DFT results

r²SCAN predicts that Ca3Ru in Pnma has a formation energy of 0.11 eV atom⁻¹.
r²SCAN predicts that AlGe2MoN5 in Cmc21 has a formation energy of -0.60 eV atom⁻¹.
r2SCAN+rVV10 gives Ir2B in Pmmn (no spin) a formation energy of -0.18 eV atom⁻¹.
r²SCAN gives tetragonal Mo₅Si₂ in #131 a formation energy of -0.28 eV atom⁻¹.
r2SCAN+rVV10 predicts that RhSb2 in Pnnm has a formation energy of -0.49 eV atom⁻¹.
r²SCAN gives monoclinic LaYIrO₅ in #10 a formation energy of -2.69 eV atom⁻¹.
r²SCAN predicts that monoclinic VCr₃Ni₃ in #11 has a formation energy of -0.05 eV atom⁻¹.
r²SCAN gives trigonal Rb₂SrBeH₆ in #143 a formation energy of -0.38 eV atom⁻¹.
r²SCAN gives Pb2MgIrO6 in C2/m a formation energy of -1.44 eV atom⁻¹.
r²SCAN predicts that monoclinic MgGa₂O₂ in #12 has a formation energy of -1.56 eV atom⁻¹.
r2SCAN+U+rVV10 gives VF3 in R-3c a formation energy of -3.19 eV atom⁻¹. In experiments on it, the formation enthalpy is -1297 kJ/mol, or -3.3606 eV/atom (298.15 K).
r²SCAN predicts that orthorhombic LaMgTiN₃ in #33 has a formation energy of -1.51 eV atom⁻¹.